DFT results

Within DFT-r2SCAN, an O atom (bonded to 2 In and 1 Zn; 3.01 Å from the defect) at interstitial H (charge -1; as H on metal; nearest metals Zn at 1.6 Å, Zn at 1.7 Å, In at 3.3 Å, Zn at 3.4 Å and Zn at 3.4 Å) in low-density amorphous structure of InGaZnO4 at 5.24 grams per cubic centimetre (remark: such values missed their lab check; a learned potential made the glass; usually not the lowest form at this charge) is found to have a ¹⁷O NMR quadrupolar coupling parameter C_Q of 4.78 MHz and a quadrupole asymmetry parameter η of 0.25.